Simulation summary

According to PBE, Sc₂GaAlO₆ (Cm, monoclinic) (remark: doubtful: it includes the strain energy of another functional's geometry) has a formation energy of -2.92 eV per atom.
At the PBE+D3(BJ) level, Zr2WMoS8 (P3m1) (+1.5% uniaxial strain along [1-100], other dimensions held) (remark: doubtful) shows a density of states within about 0.4 eV of the Fermi level of 0.159 states/eV per atom.
At the MACE-MPA-0 (machine-learned potential) level, ordered In₀.₇₅Ga₀.₂₅As (R3m, rhombohedral) (under biaxial strain of +0.8% in the (0001) plane) shows an energy relative to the unstrained cell of 1.169 meV/atom and a mean in-plane stress, positive in tension of 0.819 GPa.
According to PBEsol, CrHf4NbN6 (P-3m1) (+2.4% uniaxial strain along [0001], other dimensions held) has a mean distance to the nearest neighbour of 2.201 Å, a shortest distance from Nb to its first shell of neighbours of 2.246 Å and a longest distance from Nb to its first shell of neighbours of 2.246 Å.
At the GLLB-SC level, ordered Ge₀.₂₅Si₀.₇₅O₂ (P-4m2, tetragonal) shows a mean electron effective mass of 0.66 electron masses.
At the PBE level, Fe₂Co₄InPb (R-3m, rhombohedral) shows a density of 10.05 g/cm³, a mean distance to the nearest neighbour of 2.573 Å, a lattice constant a of 4.271 Å, a lattice constant c of 21.01 Å and a mean distance from the Pb site to its 8 nearest neighbours of 2.632 Å.
According to LDA, YLuScAlO6 (R3) has a theoretical band gap of 4.27 eV.
According to PBE, HfZrTiN₃ (P3m1, trigonal) (under biaxial strain of -1.5% in the (0001) plane) has a lattice constant a of 3.121 Å, a lattice constant c of 7.809 Å, a density of 9.066 g/cm³, a mean distance to the nearest neighbour of 2.199 Å, a shortest distance from Zr to its first shell of neighbours of 2.263 Å and a longest distance from Zr to its first shell of neighbours of 2.295 Å.
According to SevenNet-l3i5 (machine-learned potential), In5AlSb2As4 (Pmm2) has a lowest optical phonon at the zone centre (negative if imaginary) of 33.83 cm⁻¹.
At the r2SCAN level, MoP (P6₃/mmc, hexagonal) shows a density of states within about 0.4 eV of the Fermi level of 0.416 states/eV per atom.
At the GFN1-xTB (tight binding) level, hexagonal-diamond Ge (P63/mmc) (-2% biaxial strain in the (0001) plane) shows an energy relative to the unstrained cell of 9.375 meV/atom and a mean in-plane stress, positive in tension of -3.171 GPa.
According to PBEsol, ordered PbSe₀.₈₇₅Te₀.₁₂₅ (C2/m, monoclinic) (under biaxial strain of -1% in the (100) plane) has an energy relative to the unstrained cell of 1.236 meV/atom and a mean in-plane stress, positive in tension of -0.641 GPa.
At the MACE-MPA-0 (machine-learned potential) level, Au2SrSnO4 (P-3m1) shows a shear modulus (Hill average) of 17.89 GPa, a Young's modulus (Hill average) of 48.63 GPa, an elastic constant C11 of 67.94 GPa, an elastic constant C12 of 34.41 GPa, an elastic constant C13 of 48.47 GPa and an elastic constant C33 of 175.9 GPa.
According to rSCAN, a two-dimensional (2D) nanosheet of BiTeCl has a theoretical smallest direct gap of 2.238 eV.
At the rev-vdW-DF2 level, TiAl (Cmmm) shows a lowest optical phonon at the zone centre (negative if imaginary) of 255.4 cm⁻¹.
At the PBE level, Ta₂W₃MoN₆ (Amm2, orthorhombic) (+4.5% [010] uniaxial strain) shows a density of states within about 0.4 eV of the Fermi level of 0.490 states/eV per atom, an energy relative to the unstrained cell of 32.65 meV/atom and a uniaxial stress, positive in tension of 21.38 GPa.